Calculated properties

crystal  symmetry  case  method  result
Os2Al3  I4/mmm  free-standing 2.12 nm thick (001) film, 15 atomic layers, both faces Al-terminated and cut 1.26 Å above the next Os layer  r2SCAN  density of states at the Fermi level 0.248 states/(eV atom)
rhombohedral Bi2Te3  R-3m  interstitial Zn  DD-RSH-CAM  minimum Zn–Te interatomic distance in charge state +2 2.60 Å